With r2SCAN meta-GGA, we obtain for orthorhombic Sc$_6$InGa$_2$ [Immm] a plasma frequency of 1.21 eV, a rms Fermi velocity of 1.40 ×10⁵ m/s, a resistivity times mean free path of 51.6 ×10⁻¹⁶ Ω m², a lowest plasma frequency of 1.10 eV, a highest plasma frequency of 1.28 eV and a resistivity times mean free path along best axis of 44.3 ×10⁻¹⁶ Ω m².